compound, case, method, remark, gallium-69 contact hyperfine constant [MHz], ⁶⁹Ga anisotropic hyperfine parameter b (A∥ = a + 2b) [MHz]
GaN, "Ga_N defect, charge -1, spin 1/2, about Cs symmetry, nucleus: Ga with 4 Ga at 2.20 to 2.26 Å, part of the defect and with the most spin", PBEsol on HSE06 geometries, the isotropic part lacks core polarization, -10.8, 127